Computed values

Ti$_{2}$BN (space group Cmcm), (1 0 0) face, 4.7-Å-thick slab; HSE12s (remark: doubtful: it includes the strain energy of another functional's geometry); surface energy: 3.3 J/m2
anatase (TiO$_{2}$), (1 1 0) face, 4.0-Å-thick slab; MACE-MPA-0 (machine-learned potential); surface energy: 1.3 J/m2 [experimental value: TiO2 (anatase, I41/amd): mean surface energy 0.7 J/m²]
RbMgRhCl6 (space group P312), (11-20) surface, 6.2 Å film; r2SCAN; surface energy: 0.3 J/m2
Co2PtCu2 (space group Immm), (110) surface, 6.3 Å film; EAM (force field); surface energy: 2.1 J/m2